DFT results

Task: estimate the r²SCAN result for Cu<sub>4</sub>As<sub>6</sub>N<sub>12</sub>O (I-43m).
Answer: mass density 4.995 g/cm³, average nearest-neighbor distance 1.839 Å, lattice constant a 8.389 Å and mean As-site bond distance (CN = 4) 1.787 Å

Task: estimate the r²SCAN result for La<sub>6</sub>C<sub>2</sub>InSb (Fm-3m).
Answer: mass density 6.386 g/cm³, average nearest-neighbor distance 2.826 Å, lattice constant a 10.44 Å and mean In-site bond distance (CN = 12) 3.691 Å